First-principles data

Within r2SCAN+rVV10, the (110) surface of CsTcO4 (Pbcn) (remark: perhaps lowered by a distortion) is found to have a surface energy per unit area of 0.2 J/m2.

The (210) face of Cu(NO3)2 (P41212, no. 92) was studied in r2SCAN+U+rVV10 (remark: perhaps lowered by a distortion), where its surface energy per unit area equals 0.0 J/m2.

Within DFT (r2SCAN), the (10-1) face of NaSr3SbO6 (C2/c, no. 15) is found to have a surface energy per unit area of 0.8 J/m2.

Within DFT (r2SCAN), the (100) face of ZnSc2Se4 (Pnma, no. 62) is found to have a surface energy per unit area of 0.6 J/m2.

The (20-21) face of BaPt5 (P6/mmm, no. 191) was studied in DFT (r2SCAN), where its surface energy per unit area equals 1.5 J/m2.

The (310) face of Sr3SbBr3 (I4132, no. 214) was studied in DFT (r2SCAN), where its surface energy per unit area equals 0.3 J/m2.

Within DFT (r2SCAN), the (001) face of BaSrGe (Pnma, no. 62) is found to have a surface energy per unit area of 0.5 J/m2.

The (101) surface of GdCuCd7Zn7Te8Se8 (Cm) was studied in r2SCAN+rVV10 (remark: may be polar), where its surface energy per unit area equals 0.5 J/m2.

Within DFT (PBEsol), the (10-13) face of VNi2Be (P63/mmc, no. 194) (NM calculation) is found to have a surface energy per unit area of 2.6 J/m2.

The (01-13) face of CsSc2S3 (P-3m1, no. 164) was studied in DFT (LDA), where its surface energy per unit area equals 0.6 J/m2.

Within r2SCAN+D4, the (10-18) surface of Ga2SiS2 (P-3m1) (remark: may be polar) is found to have a surface energy per unit area of 0.8 J/m2.

Within r2SCAN+U+rVV10, the (110) face of CaCu2O4 (I41/a, no. 88) is found to have a surface energy per unit area of 1.7 J/m2.

The (10-12) surface of (CS2)(S12) (R-3m) was studied in r2SCAN+rVV10, where its surface energy per unit area equals 0.1 J/m2.

The (112) face of ZrZn2Al (P4/mmm, no. 123) was studied in DFT (PBEsol), where its surface energy per unit area equals 2.0 J/m2.

Within DFT (r2SCAN), the (110) face of Ag5BiF8 (I-4m2, no. 119) is found to have a surface energy per unit area of 0.4 J/m2.

Within DFT (LDA), the (110) face of Ni8P (Cmmm, no. 65) is found to have a surface energy per unit area of 2.5 J/m2.

Within DFT (r2SCAN), the (015) face of Zr3Nb2MnGe3 (Immm, no. 71) is found to have a surface energy per unit area of 1.9 J/m2.

Within DFT (r2SCAN), the (100) face of Ba2YNbO6 (Fm-3m, no. 225) (alternate slab termination) is found to have a surface energy per unit area of 1.3 J/m2.

Within DFT (r2SCAN), the (112) face of Cu3Se2 (Imma, no. 74) is found to have a surface energy per unit area of 0.4 J/m2.

Within DFT (r2SCAN), the (100) face of Lu3Mg2GaGe2O12 (I41/acd, no. 142) (remark: may be polar) is found to have a surface energy per unit area of 1.8 J/m2.

The (130) face of CsBaSr2Mg7Al9N16 (P1, no. 1) was studied in DFT (r2SCAN) (remark: may be polar), where its surface energy per unit area equals 1.4 J/m2.

The (401) face of Tl4Sr3O5 (C2/m, no. 12) was studied in DFT (r2SCAN), where its surface energy per unit area equals 0.2 J/m2.

Within DFT (r2SCAN), the (10-11) surface of Ta3C2 (R3m) is found to have a surface energy per unit area of 2.8 J/m2.

The (11-20) face of Cd7Te6S (R3m, no. 160) was studied in DFT (r2SCAN), where its surface energy per unit area equals 0.2 J/m2.

Within DFT (r2SCAN), the (10-1) face of K3Ba(CN2)(OCN)3 (P1, no. 1) is found to have a surface energy per unit area of 0.3 J/m2.

Within DFT (r2SCAN), the (100) surface of CaNiGe3 (I4mm) (no spin) is found to have a surface energy per unit area of 0.8 J/m2.

Within DFT (r2SCAN), the (001) face of Na2Li2Sr2CaSi2N6 (Cm, no. 8) (remark: may be polar) is found to have a surface energy per unit area of 0.9 J/m2.

Within DFT (r2SCAN), the (011) face of Sr2IrTaO6 (P21/c, no. 14) (remark: may be polar) is found to have a surface energy per unit area of 1.6 J/m2.

The (100) surface of BiFeO4 (I41md) was studied in r2SCAN+U+rVV10, where its surface energy per unit area equals 1.1 J/m2.

The (123) face of Ag2PbBeS4 (I-4, no. 82) was studied in r2SCAN+rVV10 (remark: may be polar), where its surface energy per unit area equals 0.6 J/m2.

Within DFT (r2SCAN), the (0001) face of HoScReOs3 (R3m, no. 160) is found to have a surface energy per unit area of 2.5 J/m2.

The (110) surface of Y4RhSe3 (Cmcm) was studied in DFT (r2SCAN), where its surface energy per unit area equals 0.7 J/m2.